Compound, Space group, Case, Theory, Remark, top zone-centre optical mode [cm-1]
Nb3TiGe2Sn2, P3m1, -, DFT-PBEsol, without LO-TO splitting, 297
Ga5Te6, No. 12, -, DFT-PBEsol, without LO-TO splitting, 175
MgSc2S4, Fd-3m, +1.5% uniaxial strain along [001], DFT-PBEsol, without LO-TO splitting, 362
KHgCl3, No. 221, -, DFT-HSE06, without LO-TO splitting, 221
C24H10F24N10Co2, No. 2, -, rVV10, without LO-TO splitting, 3221
RhPtAgAl, No. 216, -, DFT-PBEsol, without LO-TO splitting, 217
CH8N4O4Te, No. 2, -, rVV10, without LO-TO splitting, 3456
Sn2Ge2SSeTe2, No. 160, -, PET-OMat-S (machine-learned potential), without LO-TO splitting, 214
UHg2, P6/mmm, -, DFT-HSE06, doubtful; without LO-TO splitting, 110
CaZn2Bi2, No. 164, -, DFT-PBEsol, without LO-TO splitting, 171
PtIr2Ge4, No. 166, -, MACE-MPA-0 (machine-learned potential), without LO-TO splitting, 206
Ni7Pt2, No. 189, -, EAM (force field), without LO-TO splitting, 295
C50H60N4S2, No. 2, -, r2SCAN+D3(BJ), without LO-TO splitting, 3200
AuBe5-type LuCu5, -, on the lattice of UCu5, DFT-r2SCAN, without LO-TO splitting, 312
CsNaBi3, No. 69, -, PET-OMAD-S (machine-learned potential), without LO-TO splitting, 135
Ti3Ru4Zn, No. 166, -, DFT-r2SCAN, without LO-TO splitting, 289